Simulation summary

[r2SCAN meta-GGA] Cs2URu3O12 in R-3m: enthalpy of formation = -1.75 eV/atom
[r2SCAN+rVV10 shifted to the HSE06 gap] TlRuH2Cl8 in P-1: static refractive index n(0) = 2.10, high-frequency dielectric constant ε∞ = 4.40, optical constant n at 589 nm = 2.29, double refraction at long wavelengths = 0.499, birefringence at 589 nm = 0.761, energy at which direct absorption first reaches 1 per micrometre = 2.42 eV
[r2SCAN meta-GGA] EuHg3 in P63/mmc: imaginary dielectric function ε2 (interband only) at 0.5 eV = 119, imaginary dielectric function ε2 (interband only) at 0.75 eV = 68, imaginary dielectric function ε2 (interband only) at 1 eV = 33, imaginary dielectric function ε2 (interband only) at 1.25 eV = 18, imaginary dielectric function ε2 (interband only) at 1.5 eV = 11, imaginary dielectric function ε2 (interband only) at 2 eV = 9.5
[r2SCAN meta-GGA] Ca3PdSn3 in C2/m (remark: metallic, and in good metals electrons carry most of the heat): K/G = 1.78, longitudinal sound velocity = 4.22 km/s, speed of sound (transverse waves) = 2.39 km/s, average sound speed v_avg = 2.66 km/s, Debye temperature θD = 264 K, lower limit of lattice thermal conductivity = 0.56 W m-1 K-1
[HSE06 hybrid DFT] Na2Li2TiSe4 in I-42m: computed energy band gap = 3.19 eV
[r2SCAN meta-GGA] Ag4TeS4 in I4/m: spectral width of the hyperbolic regime = 0.19 eV, average imaginary part of the interband relative permittivity (800–2500 nm) = 7.7
[r2SCAN meta-GGA] NbV4W3 in Pmmm: electric field gradient Vzz at Nb = 3.61 ×10²¹ V/m², niobium electric field gradient (EFG) asymmetry parameter = 0.69, magnitude of CQ(Nb) = 27.9 MHz, highest Nb NQR frequency = 4.47 MHz
[r2SCAN+U] CoMnV4O12 in P1: effective DOS Nv (T = 300 K) = 9.7e+20 cm⁻³, energy separation to the next valence band of the same spin = 0.05 eV, separation of the valence-band edges of the two spin channels = 0.55 eV
[r2SCAN meta-GGA] LiPb2RhO6 in P21/c: hull distance = 28 meV per atom, energy of cohesion = 4.17 eV/atom, volumetric mass density = 8.80 g/cm^3, formation enthalpy with spin-orbit coupling = -1.151 eV/atom
[r2SCAN+rVV10] CsKPo2 in P-6m2: hull distance = 63 meV per atom, energy of cohesion = 2.51 eV/atom, volumetric mass density = 4.81 g/cm^3, formation enthalpy with spin-orbit coupling = -0.804 eV/atom
[r2SCAN meta-GGA] Ca2Rh3ZnAs4 in P-4m2: As 4p electron count per atom (filled states) = 3.9, occupied As 4p band center relative to the Fermi level = -4.02 eV
[r2SCAN meta-GGA] HfAuZn2 in P4/mmm: ⟨q_Bader⟩(Hf) = 1.62 e, ⟨q_Bader⟩(Au) = -1.35 e, ⟨q_Bader⟩(Zn) = -0.14 e